DFT results

Task: estimate the r²SCAN result for Sc3Pt2Ga (space group P4/mmm).
Answer: elastic stiffness constant C11 170 GPa, elastic stiffness constant C12 118 GPa, elastic stiffness constant C13 91.1 GPa, elastic stiffness constant C33 156 GPa, elastic stiffness constant C44 61.7 GPa and elastic stiffness constant C66 65.2 GPa

Task: estimate the r²SCAN result for Hf4Bi3 (space group I-43d).
Answer: elastic stiffness constant C11 195 GPa, elastic stiffness constant C12 51.7 GPa and elastic stiffness constant C44 42.3 GPa